First-principles data

At the ωB97M-V//r2SCAN+rVV10 level, the reaction O-Hf(MeCp)2(OMe)* + H2O + H2O → O-Hf(MeCp)2(OH)* + MeOH + H2O (co-reactant's ligand exchange; following O-H* + Hf(MeCp)2Me(OMe) → O-Hf(MeCp)2(OMe)* + CH4; the grafted Hf is bonded to one O of the surface) on hydroxylated (101) surface of α-cristobalite SiO₂, 4.9 OH nm⁻², all single silanols (1.63 nm² surface cell) (remark: not checked against measurements) shows a co-adsorption energy of both molecules before reaction (negative if bound) of -1.14 eV, a reaction energy (from the separated reactants to the separated products) of 0.36 eV, a reaction energy (from the separated reactants to the separated products, at the best site found) of -0.03 eV, a reaction energy (from the separated reactants to the adsorbed products, before desorption) of -0.45 eV and a desorption energy of both gaseous products of 0.81 eV.

At the rev-vdW-DF2//r2SCAN+rVV10 level, the etch step (*Si)2(*SiF)SiF + H2O(g) + H2O(g) → (*Si)2(*SiF)Si(OH) + HF(g) + H2O(g) (H2O replacing F, with a second H2O as the proton's relay) on Si(100)(2×1) with two F atoms per dimer (one on each Si) (1.18 nm² surface cell) (remark: not checked against measurements) shows a co-adsorption energy of both molecules before reaction (negative if bound) of -1.06 eV, a reaction energy (from the separated reactants to the separated products) of 0.26 eV, a reaction energy (from the separated reactants to the adsorbed products, before desorption) of -0.85 eV and a desorption energy of both gaseous products of 1.11 eV.